DD-r2SCANH with spin-orbit coupling run on CdTi4(AsO4)6 (P-1, triclinic) finished: energy by which the lowest direct gap exceeds the band gap with the DD-r2SCANH functional = 0.00 eV
DFT-r2SCAN run on TiNi (nitinol) (Pnma, orthorhombic) finished: theoretical density = 6.57 g/cm^3, energy relative to the most stable decomposition products = -27 meV per atom, atomization energy per atom = 5.06 eV atom⁻¹, density of states at the Fermi level = 0.69 per eV per atom; vs observed: TiNi (phase not stated): density = 6450 kg/m³, or 6.45 g/cm³
DFT-r2SCAN run on Na2CaSi3B3 (P63/mcm, hexagonal) finished: volume = 16 A^3/atom
r2SCAN+rVV10 run on Ag8Hg3Sn4TcTe8Se8 (C2, monoclinic) finished: volume = 30 A^3/atom
DFT-r2SCAN run on CaMoTeO6 (P-421m, tetragonal) finished: theoretical density = 4.60 g/cm^3, energy relative to the most stable decomposition products = 55 meV per atom, atomization energy per atom = 5.14 eV atom⁻¹
learned potential, on a structure that it relaxed and DFT didn't run on MnCo2Ir5 (Amm2, orthorhombic), (1 0 0) surface plane, slab: large finished: N adsorption energy from a machine-learned potential (geometry optimized with that potential, not DFT) = -0.62 eV, O adsorption energy from a machine-learned potential (geometry optimized with that potential, not DFT) = 0.18 eV, ΔE_N* − ΔE_O* (ML potential, geometry relaxed by the same potential and not by DFT) = -0.80 eV
DFT-r2SCAN run on Na2BiNbO6 (R3), (0001) surface finished: specific surface energy = 0.4 J m-2
DFT-r2SCAN run on V4Mo3Tc (R-3m, rhombohedral), (11-23) surface plane finished: E_vac − EF = 4.2 eV
DFT-PBEsol run on ScZrRe3Al (P63mc, hexagonal) finished: formation enthalpy = -0.4 eV atom⁻¹
r2SCAN+rVV10 run on La13Ga12 (Immm, orthorhombic), no spin finished: calculated bandgap energy = 0.0 eV
DFT-r2SCAN run on TiPt2 (Immm, orthorhombic) finished: theoretical density = 15.90 g/cm^3, energy relative to the most stable decomposition products = 43 meV per atom, atomization energy per atom = 6.27 eV atom⁻¹, density of states at the Fermi level = 0.56 per eV per atom
r2SCAN+rVV10 run on MgIn2SiP4 (I-42m, tetragonal), (1 0 3) surface plane finished: specific surface energy = 1.0 J m-2
DFT-r2SCAN run on BiScO3 (bismuth scandate) (C2/c, monoclinic) finished: theoretical density = 7.28 g/cm^3, energy relative to the most stable decomposition products = 25 meV per atom, atomization energy per atom = 5.51 eV atom⁻¹
DFT-r2SCAN run on TbCo2P (Pnma), no spin finished: volume = 14 A^3/atom
DFT-r2SCAN run on Ca2NiSi3 (C2221), (110) surface, no spin finished: E_vac − EF = 3.8 eV
DD-r2SCANH with spin-orbit coupling run on K4Li3Tl2Ga3F18 (P-3m1, trigonal) finished: energy by which the lowest direct gap exceeds the band gap with the DD-r2SCANH functional = 0.04 eV